Simulation summary

Formula & System & Method & Shortest bond length from Hf to the ligand's carboxyl O [Å] & Longest bond length from Hf to the ligand's carboxyl O [Å] & Bond length from Hf to the ligand's amine N [Å] & Bond length from Hf to hydroxide [Å] & Shortest bond length from Hf to water [Å] & Longest bond length from Hf to water [Å] \\
\hline
[Hf(C6H6NO6)(OH)(H2O)3](aq) & dodecahedral, singlet, ligand bound by 1 amine N and 3 carboxyl O; ligand, in any protonation state: nitrilotriacetate & B3LYP-D4/C-PCM with no outer waters & 2.139 & 2.189 & 2.476 & 2.026 & 2.278 & 2.366 \\